Simulation summary

Q: What does PBEsol on r2SCAN+rVV10 geometries give for a free-standing (001) film of 6 cation layers cut from polar orthorhombic (Pca21) HfO2 (polar axis c, 1×2 cell, with 2 × (OH⁻ added on the positive face and H⁺ added on the negative face), doped with 1 Nb for Hf and 1 N for O per 52 Å² cell, dopants in the middle layers) (remark: not checked against measurements)?
A: The solution energy (taking up monoclinic NbON and giving off monoclinic HfO2) is 0.551 eV per Nb.